DFT results

## Ga₃AlPAs₃(112̄0) surface (P3m1, no. 156), t_film = 9.9 Å
r2SCAN+D4 results
ionisation energy: 5.5 eV

## AgZn₂BO₄(100) surface (I4̄2m, no. 121), t_film = 4.7 Å
DFT (LDA) results
electron affinity: 5.5 eV

## SnSi11 (P31m), neutral O interstitial, 36-atom cell
DFT-HSE06 results
calculated maximum bandgap in the neighbourhood of the Fermi energy: 0.886 eV
calculated electronic gap between occupied and empty levels: 0.886 eV

## CaAg₂In(101̄0) surface (P6₃/mmc, no. 194), t_film = 4.1 Å
SOGGA results
remark: doubtful
work function: 3.3 eV